DFT results

compound  symmetry  theory  lowest Γ-point phonon frequency excluding acoustic modes (imaginary reported as negative) [1/cm]
Bi4Te2S  R-3m  DFT-LDA  30.34